DFT results

| Formula | Symmetry | Case | Method | Computed energy band gap [eV] |
|---|---|---|---|---|
| Mo2CuNi | No. 25 | on the lattice of Mo2IrNi | hybrid DFT (HSE06) | 0.00 |
| AgCuAl2S2Te2 | No. 5 | - | DFT (r2SCAN) | 1.30 |
| Sb2S2Te | No. 160 | - | rVV10 | 0.58 |
| ScInN2 | No. 160 | -0.75% uniaxial strain along [0001] | evGW@r²SCAN | 2.33 |